{"formula": "freestanding (10-10)-oriented α-Al2O3 (corundum structure, R-3c) film 12 cation layers thick", "case": "hkl in the 4.8 × 4.8 × 13.0 Å cell setting, 3 H2O/62 Å² adsorbed on each face", "xc": "PBEsol on r2SCAN+rVV10 geometries", "remark": "not checked against measurements", "ΔE vs. bulk α phase (R-3c) + free H2O at 0 K [meV per cation]": 117.6}